hexagonal Ga2S3, C dopant on a S site (site 3 of 3), 1 of 18 replaced by DFT (r2SCAN) → net spin moment of the cell 2 μB
Hf2Sn2S5Se3 [P3m1, no. 156], neutral Hf self-interstitial, 48-atom supercell by r2SCAN+D3(BJ) (remark: doubtful) → net spin moment of the cell 0.444 μB, largest spin moment on one atom 0.039 μB
Cd2Zn2SSe3 [Amm2, no. 38], Bi dopant on a Se site (site 2 of 2), 1 of 12 replaced by DFT (LDA) (remark: doubtful: the moment doesn't fit the electron count, so bands are partly filled on this k-mesh) → net spin moment of the cell 0.740 μB, largest spin moment on one atom 0.368 μB
CdZn2Se3 [P3m1], Sb substituting for Cd, 1 in 4 by DFT (LDA) (remark: doubtful: the moment doesn't fit the electron count, so bands are partly filled on this k-mesh) → net spin moment of the cell 0.805 μB, largest spin moment on one atom 0.148 μB